DFT results

crystal & space group & theory & valence-band separation E$_{v1}$ − E$_{v2}$ [eV] \\
\hline
Cs$_2$GeP$_2$ & Ibam & r2SCAN+rVV10 & 0.43 \\
BaIn$_2$As$_2$ & P2$_1$/m & r2SCAN+rVV10 & 0.09 \\
CsCu$_2$BrCl$_2$ & P2$_1$/m & r2SCAN+rVV10 & 0.00 \\
Fr$_2$LaInCl$_6$ & Fm$\bar{3}$m & r2SCAN+rVV10 & 2.50 \\
Cs$_2$NaIrF$_6$ & Fm$\bar{3}$m & r²SCAN & 0.00 \\
Ba2P2Se6 & R-3 & r2SCAN+rVV10 & 0.00 \\
NaBi$_3$O$_4$At$_2$ & Amm2 & r²SCAN & 0.07 \\
NaPbBrF2 & P4mm & r²SCAN & 0.13 \\
SrY2Te4 & P2/m & r2SCAN+rVV10 & 0.00 \\
C$_{12}$H$_{12}$N$_2$O$_4$ & Cc & r2SCAN+rVV10 & 0.00 \\
C15H16N2O4S & P-1 & r2SCAN+rVV10 & 0.00 \\
C$_{12}$H$_{19}$NNiSi & P$\bar{1}$ & r2SCAN+rVV10 & 0.04 \\